DFT results

r²SCAN+rVV10 gives Ti3Ge (110) [I-4] grown on Lu2WO6 (101) [P2/c] (remark: this method failed a lab check: work of separation) an ideal work of separation of 2.70 J m⁻². r²SCAN+rVV10 predicts that IrO2 (100) [P4_2/mnm] grown on ZrGeTe4 (010) [Cmc2_1] (remark: this method failed a lab check: work of separation) has an ideal work of separation of 0.68 J m⁻². r²SCAN+rVV10 predicts that CeO2 (110) (fluorite structure) with an Au (111) overlayer (remark: this method failed a lab check: a work of adhesion's change between two substrates) has an ideal work of separation of 0.82 J m⁻², a Wad (capped at 2γ_metal) of 0.82 J m⁻² and a Young contact angle θY of 109 deg. r²SCAN+rVV10 predicts that Sr-terminated SrZrO3 (101) (orthorhombic perovskite structure) with a Cd (0001) overlayer (remark: this method failed a lab check: a work of adhesion's change between two substrates) has an ideal work of separation of 0.68 J m⁻², a Wad (capped at 2γ_metal) of 0.68 J m⁻² and a Young contact angle θY of 62 deg.